Computed values

Within DFT-r2SCAN, an O atom (bonded to 3 Ga; 2.73 Å from the defect) at an O vacancy holding two H (charge 0; as two H on metals; the missing O was bonded to 1 Ga and 3 Zn; nearest metals Zn at 2.0 Å, Zn at 2.1 Å, Ga at 2.6 Å, Zn at 2.8 Å and Zn at 3.3 Å) in a-InGaZnO (In:Ga:Zn = 1:3:6) (remark: such values missed their lab check; a learned potential made the glass) is found to have an electric quadrupole coupling constant C_Q of the O-17 nucleus of 5.05 MHz and a η (EFG) of 0.68.

An O atom (bonded to 2 In and 1 Ga; 2.67 Å from the defect) at interstitial H (charge +1; as a hydroxyl; nearest metals Ga at 2.4 Å, In at 2.4 Å, Ga at 2.6 Å, Ga at 2.6 Å and In at 2.8 Å) in amorphous In-Ga oxide (In:Ga = 2:1) was studied in LAK on r²SCAN geometries (remark: such values missed their lab check; a learned potential made the glass; includes a lasting rearrangement of the glass), where its electric quadrupole coupling constant C_Q of the O-17 nucleus equals 3.74 MHz.

An O atom (bonded to 1 In and 2 Zn at 1.86 to 2.02 Å) in amorphous In-Zn oxide (In:Zn = 1:1) (defect-free, quenched sample 1) was studied in r²SCAN with semicore states (remark: such values missed their lab check; a learned potential made the glass), where its electric quadrupole coupling constant C_Q of the O-17 nucleus equals 4.16 MHz.

An O atom (bonded to 1 In and 3 Zn; 3.94 Å from the defect) at interstitial H (charge -1; as a hydroxyl; nearest metals Zn at 2.3 Å, Zn at 2.4 Å, Zn at 2.5 Å, In at 2.5 Å and Zn at 2.7 Å) in amorphous In-Ga-Zn oxide (In:Ga:Zn = 2:1:3) was studied in DFT-r2SCAN (remark: such values missed their lab check; a learned potential made the glass; it may ionize in a larger cell; metals trap two of the electrons, and in HSE06 such forms are almost never as stable as charge +1; includes a lasting rearrangement of the glass), where its electric quadrupole coupling constant C_Q of the O-17 nucleus equals 2.53 MHz and its η (EFG) equals 0.48.

An O atom (bonded to 2 In, 1 Ga and 1 Zn at 1.87 to 2.56 Å) in InGaZnO$_4$ in a low-density amorphous state at 5.24 g/cm³ (defect-free, melt-quenched sample 5) was studied in HSE06 on r²SCAN geometries (remark: such values missed their lab check; a learned potential made the glass), where its electric quadrupole coupling constant C_Q of the O-17 nucleus equals 2.93 MHz.

Within DFT-r2SCAN, an O atom (bonded to 3 In; 3.18 Å from the defect) at an O vacancy (charge +2; the missing O was bonded to 2 In and 1 Ga; nearest metals In at 2.1 Å, In at 2.4 Å, Ga at 2.6 Å, Ga at 3.6 Å and In at 3.7 Å) in a-In-Ga-O (cation ratio In:Ga = 1:1) (remark: such values missed their lab check; a learned potential made the glass; includes a lasting rearrangement of the glass) is found to have an electric quadrupole coupling constant C_Q of the O-17 nucleus of 4.84 MHz and a η (EFG) of 0.67.

Within DFT-r2SCAN, an O atom (bonded to 3 In and 1 Zn; 3.94 Å from the defect) at interstitial H (charge -1; as a hydroxyl; nearest metals In at 2.6 Å, Zn at 2.7 Å, In at 2.8 Å, Zn at 2.8 Å and Zn at 2.9 Å) in a-In-Zn-O (cation ratio In:Zn = 1:2) (remark: such values missed their lab check; a learned potential made the glass; metals trap two of the electrons, and in HSE06 such forms are almost never as stable as charge +1; includes a lasting rearrangement of the glass) is found to have an electric quadrupole coupling constant C_Q of the O-17 nucleus of -2.86 MHz and a η (EFG) of 0.39.

Within r²SCAN with semicore states, an O atom (bonded to 3 In and 2 Zn at 2.04 to 2.56 Å) in a-InGaZnO (In:Ga:Zn = 5:1:3) (defect-free, melt-quenched sample 2) (remark: such values missed their lab check; a learned potential made the glass) is found to have an electric quadrupole coupling constant C_Q of the O-17 nucleus of 0.90 MHz.

An O atom (bonded to 1 In, 1 Ga and 1 Zn at 1.82 to 2.24 Å) in a-InGaZnO (In:Ga:Zn = 2:2:1) (defect-free, melt-quenched sample 1) was studied in HSE06 on r²SCAN geometries (remark: such values missed their lab check; a learned potential made the glass), where its electric quadrupole coupling constant C_Q of the O-17 nucleus equals 6.69 MHz.

An O atom (bonded to 3 In and 1 Zn at 1.99 to 2.24 Å) in a-InGaZnO (In:Ga:Zn = 3:1:2) (defect-free, melt-quenched sample 3) was studied in HSE06 on r²SCAN geometries (remark: such values missed their lab check; a learned potential made the glass), where its electric quadrupole coupling constant C_Q of the O-17 nucleus equals 2.68 MHz.

An O atom (bonded to 3 In and 1 Ga; 3.93 Å from the defect) at interstitial H (charge +1; as a hydroxyl; nearest metals In at 2.6 Å, In at 2.6 Å, Ga at 2.8 Å, In at 2.8 Å and In at 3.2 Å) in a-In-Ga-O (cation ratio In:Ga = 3:1) was studied in DFT-r2SCAN (remark: such values missed their lab check; a learned potential made the glass; includes a lasting rearrangement of the glass), where its electric quadrupole coupling constant C_Q of the O-17 nucleus equals 1.86 MHz and its η (EFG) equals 0.16.

Within LAK on r²SCAN geometries, an O atom (bonded to 3 Ga; 3.39 Å from the defect) at interstitial H (charge -1; as a hydroxyl; nearest metals Ga at 2.5 Å, Ga at 2.5 Å, Ga at 2.8 Å, Ga at 3.0 Å and Ga at 3.0 Å) in amorphous Ga2O3 (remark: such values missed their lab check; a learned potential made the glass; metals trap two of the electrons, and in HSE06 such forms are almost never as stable as charge +1; includes a lasting rearrangement of the glass) is found to have an electric quadrupole coupling constant C_Q of the O-17 nucleus of 3.86 MHz.

An O atom (bonded to 1 In, 2 Ga and 1 Zn; 2.50 Å from the defect) at an O vacancy (charge 0; the missing O was bonded to 1 In and 3 Ga; nearest metals Ga at 1.4 Å, Ga at 1.5 Å, Ga at 2.4 Å, In at 2.4 Å and Ga at 3.2 Å) in a-InGaZnO (In:Ga:Zn = 1:3:2) was studied in LAK on r²SCAN geometries (remark: such values missed their lab check; a learned potential made the glass), where its electric quadrupole coupling constant C_Q of the O-17 nucleus equals 2.79 MHz.

An O atom (bonded to 3 In and 1 Zn; 2.84 Å from the defect) at interstitial H (charge -1; as H on metal; nearest metals In at 1.9 Å, In at 2.3 Å, Zn at 2.6 Å, Zn at 2.9 Å and In at 3.2 Å) in a-In-Zn-O (cation ratio In:Zn = 5:1) was studied in DFT-r2SCAN (remark: such values missed their lab check; a learned potential made the glass; usually not the lowest form at this charge), where its electric quadrupole coupling constant C_Q of the O-17 nucleus equals -2.57 MHz and its η (EFG) equals 0.86.

An O atom (bonded to 3 In and 1 Zn; to 2 In and 1 Zn without the defect; 2.87 Å from the defect) at an O vacancy (charge +2; the missing O was bonded to 3 In and 1 Zn; nearest metals Zn at 1.9 Å, In at 2.1 Å, In at 2.4 Å, In at 2.9 Å and In at 3.3 Å) in amorphous In-Zn oxide (In:Zn = 2:1) was studied in DFT-r2SCAN (remark: such values missed their lab check; a learned potential made the glass; includes a lasting rearrangement of the glass; the sign means little, as η is near 1), where its electric quadrupole coupling constant C_Q of the O-17 nucleus equals -2.02 MHz and its η (EFG) equals 0.99.

An O atom (bonded to 2 In, 1 Ga and 1 Zn; 2.81 Å from the defect) at an O vacancy (charge 0; the missing O was bonded to 3 Ga; nearest metals Ga at 1.5 Å, Ga at 1.7 Å, Ga at 2.6 Å, Ga at 3.4 Å and Zn at 3.4 Å) in amorphous In-Ga-Zn oxide (In:Ga:Zn = 1:2:1) was studied in DFT-r2SCAN (remark: such values missed their lab check; a learned potential made the glass; the sign means little, as η is near 1), where its electric quadrupole coupling constant C_Q of the O-17 nucleus equals 3.38 MHz and its η (EFG) equals 0.97.

Within r²SCAN with semicore states, an O atom (bonded to 1 In and 3 Zn at 1.94 to 2.20 Å) in a-InGaZnO (In:Ga:Zn = 4:2:3) (defect-free, melt-quenched sample 1) (remark: such values missed their lab check; a learned potential made the glass) is found to have an electric quadrupole coupling constant C_Q of the O-17 nucleus of -2.22 MHz.

Within HSE06 on r²SCAN geometries, an O atom (bonded to 2 Ga and 1 Zn at 1.82 to 1.90 Å) in a-Ga-Zn-O (cation ratio Ga:Zn = 5:1) (defect-free, melt-quenched sample 1) (remark: such values missed their lab check; a learned potential made the glass) is found to have an electric quadrupole coupling constant C_Q of the O-17 nucleus of 6.20 MHz.

An O atom (bonded to 1 In and 3 Zn; 3.74 Å from the defect) at interstitial H (charge +1; as a hydroxyl; nearest metals Zn at 2.3 Å, Zn at 2.5 Å, Ga at 2.5 Å, In at 2.9 Å and Ga at 3.0 Å) in a-InGaZnO (In:Ga:Zn = 1:1:2) was studied in LAK on r²SCAN geometries (remark: such values missed their lab check; a learned potential made the glass), where its electric quadrupole coupling constant C_Q of the O-17 nucleus equals -2.56 MHz.

An O atom (bonded to 3 In and 1 Ga; to 2 In and 1 Ga without the defect; 3.07 Å from the defect) at an O vacancy holding one H (charge +1; as H on metal; the missing O was bonded to 1 In, 1 Ga and 1 Zn; nearest metals Zn at 1.8 Å, Ga at 2.0 Å, In at 2.7 Å, Zn at 3.3 Å and Zn at 3.4 Å) in amorphous In-Ga-Zn oxide (In:Ga:Zn = 5:1:6) was studied in HSE06 on r²SCAN geometries (remark: such values missed their lab check; a learned potential made the glass), where its electric quadrupole coupling constant C_Q of the O-17 nucleus equals -4.24 MHz.

Within DFT-r2SCAN, an O atom (bonded to 4 In; 2.76 Å from the defect) at an O vacancy holding one H (charge +1; as H on metal; the missing O was bonded to 4 In; nearest metals In at 2.0 Å, In at 2.5 Å, In at 2.6 Å, In at 3.0 Å and In at 3.7 Å) in In$_2$O$_3$ in the amorphous phase (remark: such values missed their lab check; a learned potential made the glass) is found to have an electric quadrupole coupling constant C_Q of the O-17 nucleus of 3.45 MHz and a η (EFG) of 0.62.

An O atom (bonded to 2 Ga and 1 Zn; 2.84 Å from the defect) at an O vacancy (charge 0; the missing O was bonded to 3 Ga; nearest metals Ga at 1.5 Å, Ga at 1.7 Å, Ga at 2.7 Å, Zn at 3.1 Å and Zn at 3.2 Å) in a-Ga-Zn-O (cation ratio Ga:Zn = 1:1) was studied in DFT-r2SCAN (remark: such values missed their lab check; a learned potential made the glass), where its electric quadrupole coupling constant C_Q of the O-17 nucleus equals 5.73 MHz and its η (EFG) equals 0.23.

Within DFT-r2SCAN, an O atom (bonded to 1 In and 3 Zn; 3.48 Å from the defect) at an O vacancy (charge 0; the missing O was bonded to 4 Zn; nearest metals Zn at 1.5 Å, Zn at 1.8 Å, Zn at 1.9 Å, Zn at 3.2 Å and Zn at 3.3 Å) in a-InGaZnO (In:Ga:Zn = 1:1:4) (remark: such values missed their lab check; a learned potential made the glass) is found to have an electric quadrupole coupling constant C_Q of the O-17 nucleus of 3.12 MHz and a η (EFG) of 0.39.

An O atom (bonded to 2 In and 2 Zn; 3.64 Å from the defect) at interstitial H (charge -1; as a hydroxyl; nearest metals Zn at 2.5 Å, Ga at 2.8 Å, In at 2.8 Å, In at 3.0 Å and In at 3.0 Å) in a-InGaZnO (In:Ga:Zn = 2:1:1) was studied in DFT-r2SCAN (remark: such values missed their lab check; a learned potential made the glass; it may ionize in a larger cell; metals trap two of the electrons, and in HSE06 such forms are almost never as stable as charge +1), where its electric quadrupole coupling constant C_Q of the O-17 nucleus equals -1.75 MHz and its η (EFG) equals 0.60.